| compound | space group | method | result |
|---|---|---|---|
| ClFIn2 | P21/m, no. 11 | r2SCAN+rVV10 shifted to the HSE06 gap | refractive index n at 27° from [100] (λ = 589 nm) 2.76; refractive index n for 589 nm light polarised at 23° to the c axis 3.31; nb(589 nm) 4.00 |
| Li2RaMnV2O8 | P-3 | r2SCAN+U | spacing between the uppermost valence band and the next one of like spin 0.00 eV |
| Ag4SiP8 | I41/a | r2SCAN + SOC | valence-band spin splitting 0.00 meV; linear spin-splitting coefficient for holes 0.00 eV Å; energy separation of the spin-split conduction bands 0.00 meV; SOC-induced spin-splitting parameter α (conduction band) 0.00 eV Å |
| Mn3TiSb2(PO4)6 | P1 | r2SCAN+U | total spin magnetic moment with spin-orbit coupling 3.00 μB per formula unit |